First-principles data

Task: estimate the r2SCAN+rVV10//rev-vdW-DF2 result for the reaction Ru(C2H5)Cp(CO)2* + O* → Ru(C2H4)Cp(CO)2* + OH* on Ru(0001) precovered with 7.5 O per nm² (cell cross-section 1.59 nm^2) (remark: the same calculation in rev-vdW-DF2 missed its lab check on clean surfaces' barriers; an adsorbed state may be short-lived).
Answer: activation barrier with respect to the separately adsorbed reactants 1.86 eV

Task: estimate the rev-vdW-DF2 result for the surface reaction NH2(ads) + O(ads) → NH(ads) + OH(ads) on Rh(100) (remark: this method missed its lab check; the barrier may be too low, as DFT didn't follow the whole path).
Answer: activation barrier with respect to the separately adsorbed reactants 0.53 eV

Q: What does rev-vdW-DF2 give for the reaction Ir(EtCp)(cod)* + O* → Ir(cod)* + cyclo[C(CH2CH3)(O)CHCHCHCH]* on Ir(211) (cod: 1,5-cyclooctadiene) (remark: this method missed its lab check; an adsorbate's ring lies on the surface, and has nearly left its metal; the saddle is only one stage's, and another may be higher; the barrier may be far too high, as the path may not begin at the reactant's lowest pose; DFT didn't follow the whole path)?
A: The activation barrier with respect to the separately adsorbed reactants is 1.98 eV.

Q: What does rev-vdW-DF2 give for the Mo(111) surface reaction step Al(CH3)3(s) + MoCl5(s) → Al(CH3)3Cl(s) + MoCl4(s), with (s) denoting an adsorbed surface species (remark: this method missed its lab check; only an estimate, as no saddle converged; further bonds break past the saddle; the top lies below the separated reactants or products)?
A: The activation barrier with respect to the separately adsorbed reactants is 0.13 eV.